At the r2SCAN+rVV10 level, the etch step (*O)2SiF2 + PF5(g) → (*O)SiF3 + *OPF4 (PF5 breaking the Si-O back bond; once the site has reacted with 1 HF) on α-cristobalite SiO2(101) with 4.9 single silanols per nm² (1.63 nm² cell) shows a zero-point correction to the activation barrier (from the adsorbed state) of 0.02 eV, a zero-point correction to the transition-state energy (relative to the separated reactants) of 0.03 eV, a zero-point correction to the adsorption energy before reaction of 0.01 eV and a zero-point correction to the reaction energy (from the separated reactants to the product) of 0.03 eV.
At the r2SCAN+rVV10 level, the etch step (*Si)2(*SiH)SiH + H2O(g) → (*Si)2SiH(OH) + *SiH2 (H2O breaking the Si-Si dimer bond) on Si(100) 2×1 with both atoms of every dimer bearing one H (A = 1.18 nm² per surface cell) shows a zero-point correction to the activation barrier (from the adsorbed state) of -0.01 eV, a zero-point correction to the transition-state energy (relative to the separated reactants) of 0.04 eV, a zero-point correction to the adsorption energy before reaction of 0.05 eV and a zero-point correction to the reaction energy (from the separated reactants to the product) of 0.00 eV.